Calculated properties

| Formula | Space group | Case | measured | Method | Remark | Result |
|---|---|---|---|---|---|---|
| NbWS2Te2 | P3m1 | - | - | PBEsol | doubtful | density of states within about 0.4 eV of the Fermi energy 0.460 states/eV per atom |
| YAl3O6 | C2/m | - | - | mBJ | - | computed largest spacing between adjacent energy levels near the Fermi level 6.368 eV; computed energy gap between occupied and unoccupied states 6.368 eV |
| chalcopyrite GaP0.5As0.5 | I-42d | (110) slab, thickness t = 17.7 Å | GaP0.5As0.5 (alloy, F-43m): smallest direct gap 2.04 eV (polycrystal, 1e+17 carriers per cm³, 300 K, electroreflectance) | HSE06@PBE | - | computed smallest valence-to-conduction band gap at the same k-point 1.936 eV |
| TaWMoS6 | Cm | - | - | SevenNet-l3i5 (machine-learned potential) | doubtful: it includes the strain energy of another functional's geometry | formation enthalpy -0.89 eV per atom |
| NaReO4 | I41/a | - | formation enthalpy -1057.1 kJ/mol, or -1.826 eV/atom (298 K) | SevenNet-0 (machine-learned potential) | - | formation enthalpy -1.85 eV per atom |
| LaYO2I2 | Imma | - | - | LDA | - | arithmetic mean of the Voigt and Reuss shear moduli 24.18 GPa; VRH Young's modulus 59.13 GPa; ω_max(Γ) of the simulation cell 559.3 cm-1; mixing enthalpy with respect to P4/nmm LaOI and P4/nmm YOI 12.10 meV per atom; ν (Hill average) 0.223 |
| Cu3BrI2 | Imm2 | (100) slab, thickness t = 8.5 Å | - | HSE06 | - | electron affinity χ 2.84 eV |
| ordered Cd0.5Hg0.5S | R3m | (11-20) slab, thickness t = 6.2 Å | - | HSE06@PBE | - | electron affinity χ 4.15 eV |